TASK predicts that La on Si's site near the interface of nitrided SiO2 on the polar faces of 4H-SiC (depth 2.9 Å into 4H-SiC measured from interface 1, the (0001) Si face of 4H-SiC facing nitrided SiO2) (remark: one site in one model; one charge is only metastable) has a Fermi level above the 4H-SiC VBM at which charge states +2 and 0 have equal formation energy of -0.19 eV and a Fermi level above the 4H-SiC VBM at which charge states +1 and 0 have equal formation energy of -0.60 eV.